| compound | space group | functional | result |
|---|---|---|---|
| AlRhTiMg | F-43m, No. 216 | r2SCAN meta-GGA | average phonon frequency of the Mg atoms 291 1/cm; average phonon frequency of the Ti atoms 238 1/cm; average phonon frequency of the Rh atoms 141 1/cm; average phonon frequency of the Al atoms 281 1/cm |
| AuBaS6 | P-1, No. 2 | r²SCAN+rVV10 | average phonon frequency of the Ba atoms 77 1/cm; average phonon frequency of the Au atoms 100 1/cm; average phonon frequency of the S atoms 233 1/cm |
| orthorhombic RhLaO3 | - | r2SCAN meta-GGA | average phonon frequency of the La atoms 133 1/cm; average phonon frequency of the Rh atoms 231 1/cm; average phonon frequency of the O atoms 407 1/cm |
| RuCu2AgF8 | P-1, No. 2 | r2SCAN meta-GGA | average phonon frequency of the Ag atoms 93 1/cm; average phonon frequency of the Cu atoms 179 1/cm; average phonon frequency of the Ru atoms 249 1/cm; average phonon frequency of the F atoms 284 1/cm |